{"compound": "Zn2MgCdS3Se", "space_group": "Pm", "method": "HSE06", "excess enthalpy over a mechanical mixture of Pmm2 Zn2Cd2S3Se and Pmm2 Zn2Mg2S3Se [meV per atom]": 0.155}